DFT results

r²SCAN predicts that intermetallic Ba8In2Ga (P-1, No. 2) has a crystal density of 4.69 g cm⁻³, a decomposition energy ΔE_d (compound minus competing phases) of 13 meV atom⁻¹, an E_coh of 2.51 eV atom⁻¹ and a total density of states (TDOS) at E_F of 0.41 per eV per atom.
r²SCAN gives bismuth gallium sulfide (BiGa2S4) (P4/nnc, No. 126) an average volume per atom of 24.9 Å3/atom.